Calculated properties

magnesium aluminium oxide spinel, gallium-on-magnesium substitution (Ga(Mg)) / r²SCAN / minimum Ga–O interatomic distance in charge state +1: 1.86 Å / Ga displacement from the ideal lattice site, charge state +1: 0.00 Å